compound & space group & system & functional & remark & result \\
\hline
CsKMoOF$_{5}$ & Imm2, no. 44 & biaxial ε$_{∥}$ = +2%, (010) plane & r²SCAN & - & magnetization M 0.11 μB per atom \\
Al$_{7}$PAs$_{4}$Sb$_{2}$ & R3m, no. 160 & - & r2SCAN+D3(BJ)-ATM & - & harmonic mean of the directional hole effective masses 0.312 mₑ \\
TlGaSeTe & R3m & - & rVV10 & doubtful & c lattice constant 50.01 angstrom \\
SnC & R3m & - & HSE & - & calculated density 6.833 g cm⁻³; mean nearest-neighbour (NN) spacing 2.176 angstrom; a-axis lattice constant 3.554 angstrom; c lattice constant 252.6 angstrom; average nearest-neighbor distance at the 4-coordinate Sn site 2.177 angstrom \\